Simulation summary

- Cl⁺ fragment ion production via e⁻ + InCl3(NH3) → InCl2(NH3) + Cl⁺ + 2e⁻ in the gas phase: PBE0-D3(BJ)//ωB97X-D3(BJ) (remark: not checked against measurements) thermochemical threshold E_th(0 K) 16.91 eV
- Zr(OH)⁻ formation by electron attachment to gas-phase ZrF(OH) with loss of a neutral fluorine atom: ωB97M-V//ωB97X-D3(BJ) (remark: not checked against measurements; a ground state's spin is unsure) thermochemical threshold E_th(0 K) 6.14 eV
- electron-attachment-induced H2O loss from gas-phase BF3(OH2) giving BF3⁻: B2GP-PLYP-D3(BJ)//ωB97X-D3(BJ) (remark: not checked against measurements) thermochemical threshold E_th(0 K) 0.87 eV
- gas-phase dissociative ionization e⁻ + Ir(MeCp)(CO) → Ir(MeCp) + CO⁺ + 2 e⁻: B2GP-PLYP-D3(BJ)//ωB97X-D3(BJ) (remark: not checked against measurements; a ground state's spin is unsure) thermochemical threshold E_th(0 K) 17.18 eV
- the gas-phase dissociative electron attachment e⁻ + TiHCl2 → TiHCl + Cl⁻: PBE0-D3(BJ)//ωB97X-D3(BJ) (remark: not checked against measurements) thermochemical threshold E_th(0 K) 1.10 eV
- gas-phase DI channel e⁻ + ReO3H → 2e⁻ + ReO3⁺ + H: PBE0-D3(BJ)//ωB97X-D3(BJ) (remark: not checked against measurements) thermochemical threshold E_th(0 K) 13.98 eV
- non-resonant production of the fragment ion pair W⁻ + PH3⁺ by electron impact on gaseous W(PH3): B2GP-PLYP-D3(BJ)//ωB97X-D3(BJ) (remark: not checked against measurements; includes a large, rough spin-orbit shift; a ground state's spin is unsure; the neutral has a lower form) thermochemical threshold E_th(0 K) 9.73 eV
- Pb⁻ + O channel of DEA to gaseous PbO: r2SCAN-D4//ωB97X-D3(BJ) (remark: not checked against measurements) thermochemical threshold E_th(0 K) 3.44 eV